Simulation summary

melt-quenched amorphous Ge-Te-As-Sb (30 at.% Te, 20 at.% As and 20 at.% Sb, balance Ge) by r²SCAN with HSE06's shift (remark: a learned potential made the glass) → refractive index at 1550 nm 5.051
melt-quenched amorphous Se0.51S0.44P0.05 by r²SCAN with HSE06's shift (remark: a learned potential made the glass) → refractive index at 1550 nm 2.391